DFT results

[DFT (r2SCAN)] amorphous InGaZnO₄ with a low mass density of 5.24 g cm⁻³, O atom (bonded to 3 In; 3.40 Å from the defect) at interstitial H (charge +1; as a hydroxyl; nearest metals Zn at 2.5 Å, Zn at 2.5 Å, In at 2.8 Å, In at 2.8 Å and Ga at 2.9 Å) (remark: such values missed their lab check; a learned potential made the glass; includes a lasting rearrangement of the glass): quadrupole coupling C_Q of ¹⁷O = 3.37 MHz, field-gradient asymmetry η = 0.06
[rev-vdW-DF2] amorphous SiO2 with 4.1 OH per nm², band of the bend of CH bonded to two C and Hf (mixed with the C-C stretch of CH bonded to two C and Hf; the 3rd highest in wavenumber of 5 such; 2 modes per cell) at the reacting site before the step O-H* + O-Hf(C5H5)(NMe2)2* → (O)2Hf(C5H5)(NMe2)* + HNMe2 (earlier: HfCp(NMe2)3 binds at O-H and loses NMe2 as HNMe2), 1.5 nm² cell (remark: not checked against measurements; one small patch, and a learned potential made the glass): infrared intensity (per cell, field normal to the surface) = 6.8 km/mol
[transition-state theory on optB88-vdW//r²SCAN+rVV10] pristine Ru(0001), reaction Ru(EtCp)2 → C14H17Ru* + H* (by C-H scission; Ru(EtCp)2 = bis(ethylcyclopentadienyl)ruthenium) at a full inhibitor layer of methanesulfonic acid (bound by MeSO3H → CH3SO3* + ½ H2; 5.7 per nm²), less one molecule per cell,, 1.57 nm² periodic slab, gas held at 10 Pa (remark: not checked against measurements; with estimated vibrations): Arrhenius activation energy of the reaction from the adsorbed state (250 °C) = 1.39 eV, log10 of the rate constant of the reaction from the adsorbed state in s⁻¹ (250 °C) = -0.6, log10 of the reaction probability per collision (250 °C) = -10.5